Calculated properties

According to r2SCAN with HSE06 band edges, Sr5Si3 deposited on O-terminated diamond(001) (remark: this method failed its lab check) has a Schottky barrier to the conduction band of 3.27 eV and a Schottky barrier to the valence band of 2.03 eV.
At the r2SCAN+rVV10 with HSE06 band edges level, the Cr(110)/CdF2(111) (fluorite type) interface shows a Schottky barrier to the conduction band of 0.02 eV.
At the r2SCAN with HSE06 band edges level, AgZn deposited on c-BN(001) (remark: this method failed its lab check) shows a Schottky barrier to the conduction band of 2.58 eV and a Schottky barrier to the valence band of 3.20 eV.
According to r2SCAN with HSE06 band edges, Yb deposited on AlN(000-1) (remark: this method failed its lab check) has a Schottky barrier to the conduction band of 2.03 eV and a Schottky barrier to the valence band of 3.58 eV.